First-principles data

crystal & symmetry & case & method & remark & result & expt. \\
\hline
monoclinic Ag$_{2}$Cs$_{2}$F$_{11}$ & Cm & - & DFT (r2SCAN) & the magnetic order is undecided & maximum local magnetic moment 0.48 μ_B; J$_{s}$ 0.04 T; lowest energy among non-FM spin configurations, referenced to FM 0.0 meV per magnetic atom & - \\
tetragonal MgKAs & P4/nmm & - & r2SCAN+rVV10 & - & volume per atom 26.3 Å³ per atom & - \\
monoclinic MnOF$_{2}$ & Cc & - & r2SCAN+U & - & volumetric mass density 4.32 g cm⁻³ & - \\
tetragonal CrMnCs$_{2}$O$_{4}$ & I$\bar{4}$ & - & DFT (PBE) & - & enthalpy of formation -1.68 eV atom⁻¹ & - \\
cubic K$_{2}$Te & Fm$\bar{3}$m & - & DFT (r2SCAN) & - & calculated band gap 2.59 eV & - \\
orthorhombic NbKSe$_{3}$ & Cmc2$_{1}$ & - & DFT (r2SCAN) & - & enthalpy of formation -1.10 eV atom⁻¹ & - \\
hexagonal In$_{3}$Pd$_{3}$La$_{3}$H$_{2}$ & P$\bar{6}$2m & NSP calculation & DFT (r2SCAN) & - & enthalpy of formation -0.79 eV atom⁻¹ & - \\
orthorhombic Rb$_{2}$S & Pbcm & - & DFT (r2SCAN) & - & volumetric mass density 2.95 g cm⁻³; atomisation energy per atom 2.65 eV atom⁻¹ & Rb2S (antifluorite, Fm-3m): cohesive energy = 189 kcal/mol, or 2.732 eV per atom; Rb2S (cubic, Fm-3m): density = 2.91 g/cm³ (298 K) \\
rhombohedral NiPbSr$_{3}$O$_{6}$ & R$\bar{3}$c & - & DFT (r2SCAN) & - & maximum local magnetic moment 1.61 μ_B; J$_{s}$ 0.00 T; lowest energy among non-FM spin configurations, referenced to FM -2 meV per magnetic atom & - \\
triclinic AuPdF$_{5}$ & P$\bar{1}$ & - & hybrid DFT (HSE06) & - & calculated smallest direct gap 2.31 eV; volumetric mass density 5.83 g cm⁻³ & - \\
monoclinic V$_{2}$O$_{5}$H$_{3}$ & Cm & - & r2SCAN+U+rVV10 & - & calculated smallest direct gap 0.97 eV & - \\
orthorhombic BaCsI$_{3}$ & Cmcm & - & r2SCAN+rVV10 & - & enthalpy of formation -1.94 eV atom⁻¹ & - \\